According to DFT (PBE), InTiCN (space group R3m) has a volume of 12 Å³/atom.
At the r2SCAN meta-GGA level, CoNiCuAl3 (space group Cmcm) (under 6 GPa) shows a volume of 12 Å³/atom.
According to WC, HfSi2O6 (space group C222) ((100) biaxial strain, ε = -0.8%) has a strain energy per atom of 0.936 meV per atom and an average in-plane stress (tensile positive) of -1.094 GPa.
At the PET-MAD-S 1.6 (machine-learned potential) level, NaPb (space group Pm-3m) shows a ΔE relative to P4/mmm of 1.49 meV per atom.